Ir$_{4}$Ru(110) slab in No. 87, 17.1 Å film by MACE-MPA-0 (machine-learned potential) => surface formation energy 3.11 J m-2
Ga2PBi in I-42d, (110) surface, 4.2 Å film by HISS (remark: doubtful: it includes the strain energy of another functional's geometry) => surface formation energy 0.45 J m-2
NiBaSb(001) slab in No. 198, 10.2 Å film by r²SCAN => surface formation energy 0.64 J m-2
GaNiPtSc(11-20) slab in No. 187, 6.2 Å film by GGA-PBEsol => surface formation energy 1.70 J m-2